When interstitial Zn (Zn_{i}) in orthorhombic Sb2Se3 in Pnma is calculated with r2SCAN+rVV10, the d_min(Zn–Se), q = +2 is 2.42 angstrom and the d_min(Zn–Se), q = 0 is 2.45 angstrom. We ran LAK on r2SCAN geometries on an O atom (bonded to 3 In; 3.08 Å from the defect) at an O vacancy (charge 0; the missing O was bonded to 2 In, 1 Ga and 1 Zn; nearest metals Zn at 1.7 Å, In at 2.1 Å, In at 2.1 Å, Ga at 2.5 Å and In at 3.3 Å) in amorphous oxide with a metal composition of In:Ga:Zn = 1:2:1 (remark: such values missed their lab check; a learned potential made the glass) and found that its ¹⁷O quadrupole coupling C_Q (eQV_zz/h) is 4.84 MHz. When the gas-phase reaction Mo(N(CH3)2)4 + Si(NH2)4 → Mo(NHSi(NH2)3)(N(CH3)2)3 + HN(CH3)2 (second reactant: a molecular model of an amino group; surface modeled: silicon nitride) is calculated with ωB97X-D3(BJ), the H-N distance (new bond, second product) is 1.01 angstrom and the Mayer's bond order for the new hydrogen-nitrogen bond in the second-listed product is 0.98. When gaseous GeH2(NCMe) (name: (acetonitrile)dihydridogermanium) is calculated with binary-encounter-Bethe (BEB) theory on Hartree-Fock orbitals with an ωB97M-V threshold (remark: this method missed its lab check), the maximum total electron ionization cross section σ_max is 11.0 Å². We ran harmonic transition-state theory on optB88-vdW//rev-vdW-DF2 on the reaction SiH3Cl* → SiH3* + Cl* on Si-terminated tetragonal MoSi2(112) precovered with 3.6 (Cp) per nm² (1.65 nm² cell) (remark: the same calculation in rev-vdW-DF2 missed its lab check on clean surfaces' barriers; the barrier may be too high, as the path starts above the reactants' lowest state; the layer rearranges into a higher form than its reference, and a lower one may exist; the search may have missed a lower arrangement of the layer) and found that its log10 of the forward rate coefficient in s⁻¹ at 200 °C is -2.0, its log10 of the forward rate coefficient in s⁻¹ at 300 °C is 0.4, its log10 of the forward rate coefficient in s⁻¹ at 400 °C is 2.0 and its log10 γ (reaction probability per gas-phase collision with the surface, no blocking by the layer, 300 °C) is -12.1. We ran r2SCAN molecular dynamics on one impact of a neutral 35 eV Ar atom on GaN(0001) with three Cl for every four top Ga atoms (θi = 0°, aim point 0.1 Å off the centre of the largest gap between the top atoms, impact parameters 0.89 Å to Ga (0.1 Å below the top) and 0.96 Å to N (0.7 Å below the top), T = 0 K, depth zero at the host's topmost atom and positive inward) (remark: one trajectory, not a mean) and found that its kinetic energy carried by the projectile 1 fs into the trajectory is 35.03 eV, its kinetic energy carried by the projectile 6 fs into the trajectory is 34.92 eV, its kinetic energy carried by the projectile 11 fs into the trajectory is 34.19 eV, its kinetic energy carried by the projectile 16.1 fs into the trajectory is 32.09 eV, its kinetic energy carried by the projectile 21.5 fs into the trajectory is 29.09 eV and its kinetic energy carried by the projectile 27 fs into the trajectory is 26.26 eV. When the Li–Ga complex (Li_{Al}–Ga_{Al}) in AlN (charge -1, spin 1/2, about Cs symmetry, nucleus: N with 3 Al at 1.82 to 1.84 Å and 1 Li at 1.95 Å, 3.36 Å from the atom with the most spin) is calculated with HSE06, the isotropic part of the nitrogen-14 hyperfine tensor is 1.59 MHz, the axial part b of the ¹⁴N hyperfine interaction (A∥ = a_iso + 2b) is 1.23 MHz, the ¹⁴N nuclear quadrupole coupling constant is -0.62 MHz, the quadrupolar asymmetry parameter ηQ is 0.60, the spin-up minus spin-down electron count in the atom's Voronoi cell is 0.021 electrons and the PAW-sphere s spin population of the atom is 0.001 electrons. We ran r2SCAN molecular dynamics on one impact of a neutral 25 eV Ar atom on Si(100)-(2×1) where each dimer bears one OH on one atom and one H on the other, the OH all on the same side of the row (incidence along the normal, b = 0.97 Å to H at height 2.0 Å above the top and b = 0.73 Å to O at height 1.5 Å above the top, aimed 0.1 Å from the highest Si atom, slab at 0 K) (remark: the total energy wasn't well conserved; one trajectory, not a mean) and found that its largest kinetic energy acquired by a recoiling Si atom of the target is 4.13 eV, its largest kinetic energy acquired by a recoiling O atom of the target is 11.64 eV and its largest kinetic energy acquired by a recoiling H atom of the target is 1.37 eV. When Zn(C2H5)2 adsorbed on Mo(110) precovered with 5.3 I per nm² (1.12 nm² cell) is calculated with r2SCAN+rVV10//rev-vdW-DF2 (remark: the same calculation in rev-vdW-DF2 missed its lab check on clean surfaces; an adsorbed state may be short-lived; it may split as it lands), the adsorption energy penalty vs. the clean surface (positive = weaker binding) is 0.83 eV. We ran PBEsol on HSE06 geometries on Ca on Y's site next to Ca on Y's site in cubic Y2O3 in Ia-3 (charge -1, spin 1/2, on the Y site with 6 O at a mean 2.28 Å and the Y site with 6 O at a mean 2.28 Å, about C1 symmetry) (remark: this charge is never the stable one) and found that its total spin population on the Ca atoms is 0.00 electrons, its total spin population on the O atoms is 1.02 electrons and its total spin population on the Y atoms is -0.02 electrons. When thermal ALD of Ni on Ni(111) from Ni(Me-amd)2, then AlH3(N(CH3)3) (doses: 10 Pa for 2 s then 100 Pa for 10 s, with 5 s purges, Me-amd: N,N'-dimethylacetamidinate) is calculated with a mean-field microkinetic model on rev-vdW-DF2 (worse than guessing on published processes) (remark: this model missed its lab check; the model has no sink for the precursor's carbon, so any that stays limits growth; the cycles deposit an excess of the co-reactant's metal, with solid NiAl favoured; the co-reactant alone keeps depositing its own metal), the net Ni deposition per ALD cycle at 100 °C is 0.00 atoms/nm². When a 4-atom Ru cluster on hydroxylated monoclinic HfO2(-111), with 2.3 terminal OH and 2.3 bridging OH per nm² (most stable configuration found, no reaction with the surface) is calculated with rev-vdW-DF2 (remark: the same calculation in r2SCAN+rVV10 missed its lab check; the intact adatom is only metastable; rests on an intact structure that is metastable against reacting with the surface), the per-atom dissociation energy of the supported cluster into isolated adatoms is 1.38 eV and the energy to remove one atom from the cluster as an isolated adatom is 2.76 eV.